Computed values

* La₃RhTe₃ (space group I4₁32, No. 214): r²SCAN+rVV10 bulk modulus 39 GPa
* B3AsP2 (space group Cmc21), (010) surface: r2SCAN ionization potential 5.09 eV
* AsLaN₂ (space group P2₁/c, No. 14): r2SCAN density 6.14 g/cm³, energy above competing phases 104 meV/atom, cohesive energy 4.92 eV/atom
* FGdHf₃O₂₃Ti₈ (space group P1, No. 1): r2SCAN volume 11.7 Å³ per atom
* Bi₂V₃W₂ (space group I4/mmm, No. 139): r2SCAN largest atomic moment 0.96 μB, magnetisation 0.00 T, size of the spin polarisation at Fermi level 0.00 %, lead of parallel spins over the best other order -21 meV per magnetic atom
* Ag₄Bi₂O₅ (space group Pnna, No. 52): r2SCAN bulk modulus 42 GPa
* Ir₂TcW (space group Ama2, No. 40): r2SCAN shear modulus 213 GPa, Young's modulus 534 GPa
* C₅₃Ti (space group F4̄3m, No. 216), (110) surface plane: r2SCAN work function 4.60 eV
* magnesium telluride (space group P3̄m1, No. 164): r2SCAN electronic permittivity by r2SCAN 5.03
* La₂OSn (space group Pnma, No. 62), (210) surface plane: r2SCAN (remark: on (210), with the saddle 0.15 eV below the gas) barrier to splitting gaseous NH3 in r2SCAN 0.00 eV
* N₆ScV₆YZr₄ (space group Pmm2, No. 25): r2SCAN volume 13.1 Å³ per atom
* BiMg₄Pd₇ (space group P4/nmm, No. 129): PBEsol density 8.70 g/cm³, energy above competing phases 78 meV/atom, states at Fermi level 0.43 per eV per atom
* HgBe3Te4 (space group P-43m): r²SCANh computed band gap 1.77 eV
* copper bismuth oxide (space group P1̄, No. 2): r²SCAN+U+rVV10 shear modulus 31 GPa, Young's modulus 82 GPa
* zinc silicate phase II: r²SCAN+rVV10 electrons' distance to the next band at their edge 3.94 eV, holes' least distance to the next band, among the states near their edge 0.02 eV, hole mass in the lightest direction 4.24 mₑ, hole mass in the heaviest direction 8.51 mₑ, distance from the holes' edge to the other spin's 0.00 eV, holes' distance to the next band at their edge 0.15 eV
* YGaTe (space group P4/nmm): r²SCAN+rVV10 shear modulus 29 GPa, Young's modulus 74 GPa
* Al2O3 (space group C2/c): HSE06 computed band gap 6.38 eV [experimental value: Al2O3 (phase not stated): band gap 8.8 eV (approximate)]
* S₁₈Se₈Ti₁₃ (space group P3̄m1, No. 164), (0001) surface plane: r²SCAN+rVV10 work function 6.28 eV
* GdHf₆NbO₁₆ (space group P1, No. 1): r2SCAN (remark: the magnetic order is undecided) net magnetic moment 0.29 μB per atom
* LaO₆ScSiSr (space group R3, No. 146): r2SCAN density 5.73 g/cm³, energy above competing phases 82 meV/atom, cohesive energy 6.64 eV/atom
* HfN₃Sm₂ (space group C2/m, No. 12), (131) surface plane: r2SCAN (remark: on (131), with the saddle 0.31 eV below the gas) barrier to splitting gaseous NH3 in r2SCAN 0.00 eV
* Cs₂HgTe (space group Fm3̄m, No. 225): HSE06 computed least direct gap 2.69 eV
* BiO₃Rb (space group R3̄, No. 148): r2SCAN bulk modulus 59 GPa
* Ni₂Pt₃Ti₄ (space group Cmmm, No. 65): r2SCAN shear modulus 79 GPa, Young's modulus 210 GPa
* Cs2TeBr2F4 (space group P-1): HSE06 computed least direct gap 4.04 eV, computed band gap with spin-orbit coupling 3.88 eV
* AsC₃Ta₂Zr₂ (space group P6₃/mmc, No. 194): PBEsol volume 13.3 Å³ per atom
* copper silver selenide (space group C2/m, No. 12): r2SCAN bulk modulus 46 GPa
* arsenic dioxide (space group Pna2₁, No. 33): r²SCAN+rVV10 density 5.67 g/cm³, energy above competing phases 69 meV/atom, cohesive energy 4.13 eV/atom
* Ge₂K₂O₇Zr (space group C2/c, No. 15): HSE06 computed least direct gap 6.02 eV
* IrTe₄W (space group Pmn2₁, No. 31): r²SCAN+rVV10 shear modulus 22 GPa, Young's modulus 57 GPa
* Ru₂Si₂Sm (space group I4/mmm, No. 139): PBEsol with Hubbard-I f levels computed gap in the Hubbard-I limit, where it is zero or a 4f level sets it 0.00 eV
* Au₂C₂TaTi₂ (space group R3̄m, No. 166), (0001) surface plane, slab: large: BEEF-vdW, on RPBE's structures adsorption energy of H by BEEF-vdW 0.61 eV, adsorption energy of OH by BEEF-vdW 0.62 eV, adsorption energy of H less that of OH by BEEF-vdW -0.01 eV